YV6Ge6 in P6/mmm; r²SCAN; interband ε2 (3 eV) 14; interband ε2 (5 eV) 16
Ca3IrZn3 in C2/m; r²SCAN; interband ε2 (0.5 eV) 83; interband ε2 (0.75 eV) 39; interband ε2 (1 eV) 27; interband ε2 (1.25 eV) 23; interband ε2 (1.5 eV) 17; interband ε2 (2 eV) 13
Zr6Sn2P in P-62m; r²SCAN; interband ε2 (3 eV) 16; interband ε2 (5 eV) 7.5
In4SnTe5 in I4/mmm; r²SCAN+rVV10; interband ε2 (0.5 eV) 44; interband ε2 (0.75 eV) 32; interband ε2 (1 eV) 13; interband ε2 (1.25 eV) 7.5; interband ε2 (1.5 eV) 7.5; interband ε2 (2 eV) 14
Y2NiS in Cmcm; r²SCAN; interband ε2 (0.5 eV) 57; interband ε2 (0.75 eV) 40; interband ε2 (1 eV) 21; interband ε2 (1.25 eV) 21; interband ε2 (1.5 eV) 21; interband ε2 (2 eV) 12
TiCrGeC in P-3m1; r²SCAN; interband ε2 (3 eV) 17; interband ε2 (5 eV) 11
Y3Zr3NiTe2 in P-62m; r²SCAN; interband ε2 (3 eV) 14; interband ε2 (5 eV) 10
CaPt2Al5 in Immm; r²SCAN; interband ε2 (3 eV) 13; interband ε2 (5 eV) 6.8
CaAgIn in Imm2; r²SCAN; interband ε2 (0.5 eV) 28; interband ε2 (0.75 eV) 22; interband ε2 (1 eV) 20; interband ε2 (1.25 eV) 37; interband ε2 (1.5 eV) 30; interband ε2 (2 eV) 18
Hf3Ru2Cu in P4/mmm; r²SCAN; interband ε2 (0.5 eV) 34; interband ε2 (0.75 eV) 24; interband ε2 (1 eV) 25; interband ε2 (1.25 eV) 26; interband ε2 (1.5 eV) 28; interband ε2 (2 eV) 19
Pt8Cu2Al in C2/m; r²SCAN; interband ε2 (3 eV) 13; interband ε2 (5 eV) 5.2
Ba2SrPt9 in R-3m; r²SCAN; interband ε2 (0.5 eV) 50; interband ε2 (0.75 eV) 34; interband ε2 (1 eV) 40; interband ε2 (1.25 eV) 34; interband ε2 (1.5 eV) 34; interband ε2 (2 eV) 23
Heusler Pd2HfSn in Fm-3m; r²SCAN; interband ε2 (0.5 eV) 14; interband ε2 (0.75 eV) 12; interband ε2 (1 eV) 11; interband ε2 (1.25 eV) 19; interband ε2 (1.5 eV) 23; interband ε2 (2 eV) 20
La8Au2Ga in C2/m; r²SCAN; interband ε2 (0.5 eV) 81; interband ε2 (0.75 eV) 65; interband ε2 (1 eV) 50; interband ε2 (1.25 eV) 41; interband ε2 (1.5 eV) 34; interband ε2 (2 eV) 23
HoNiC2 in Amm2; r²SCAN; interband ε2 (3 eV) 8.6; interband ε2 (5 eV) 5.4
Pt5Sn in C2/m; r²SCAN; interband ε2 (0.5 eV) 99; interband ε2 (0.75 eV) 64; interband ε2 (1 eV) 49; interband ε2 (1.25 eV) 46; interband ε2 (1.5 eV) 38; interband ε2 (2 eV) 23
Ag2AuIn in F-43m; r²SCAN; interband ε2 (0.5 eV) 53; interband ε2 (0.75 eV) 38; interband ε2 (1 eV) 11; interband ε2 (1.25 eV) 5.0; interband ε2 (1.5 eV) 2.7; interband ε2 (2 eV) 5.1
CaCu3Ge in Cmcm; r²SCAN; interband ε2 (3 eV) 6.2; interband ε2 (5 eV) 6.4
ZrRhPdAu in Pmmm; r²SCAN; interband ε2 (3 eV) 24; interband ε2 (5 eV) 8.8
Pt2AuIn2 in P4/mbm; r²SCAN; interband ε2 (0.5 eV) 71; interband ε2 (0.75 eV) 28; interband ε2 (1 eV) 27; interband ε2 (1.25 eV) 23; interband ε2 (1.5 eV) 21; interband ε2 (2 eV) 14
Hf2Pd3Cu3 in R32; r²SCAN; interband ε2 (3 eV) 17; interband ε2 (5 eV) 12
YScAg2Ge2 in P3m1; r²SCAN; interband ε2 (0.5 eV) 6.2; interband ε2 (0.75 eV) 13; interband ε2 (1 eV) 15; interband ε2 (1.25 eV) 14; interband ε2 (1.5 eV) 19; interband ε2 (2 eV) 32
Hf2Ti3N4 in P-3m1; r²SCAN; interband ε2 (3 eV) 8.6; interband ε2 (5 eV) 5.1
tantalum ditelluride (TaTe2) in Pnma; r²SCAN+rVV10; interband ε2 (0.5 eV) 30; interband ε2 (0.75 eV) 26; interband ε2 (1 eV) 20; interband ε2 (1.25 eV) 13; interband ε2 (1.5 eV) 11; interband ε2 (2 eV) 9.3